## hexagonal MoW$_2$Se$_6$ in P$\bar{6}$m2, hexagonal, Se-on-W antisite defect, at the defect's most favorable μ limit
r²SCAN+rVV10 with HSE06 band edges results
formation energy with Fermi level at valence band top (charge +2): 3.11 eV
formation energy with Fermi level at valence band top (charge 0): 3.06 eV
formation energy with Fermi level at valence band top (charge -1): 3.99 eV
formation energy with Fermi level at valence band top (charge -2): 5.22 eV

## orthorhombic BeZnTe$_2$ in Pmn2$_1$, orthorhombic, vacant Be site, at the defect's most favorable μ limit
r²SCAN+rVV10 with HSE06 band edges results
remark: further charges may be stable
formation energy with Fermi level at valence band top (charge -1): 1.88 eV
formation energy with Fermi level at valence band top (charge -2): 2.29 eV

## monoclinic Be$_2$Ge$_2$As$_3$P in C2, monoclinic, As-on-P antisite defect, at the defect's most favorable μ limit
r²SCAN with HSE06 band edges results
formation energy with Fermi level at valence band top (charge 0): -0.02 eV

## defect chalcopyrite Ga$_2$ZnS$_4$ in I$\bar{4}$, tetragonal, Ga-on-Zn antisite defect, at the defect's most favorable μ limit
r²SCAN with HSE06 band edges results
formation energy with Fermi level at valence band top (charge +1): -1.95 eV
formation energy with Fermi level at valence band top (charge -1): 4.36 eV
formation energy with Fermi level at valence band top (charge -2): 8.50 eV
formation energy with Fermi level at valence band top (charge -3): 12.18 eV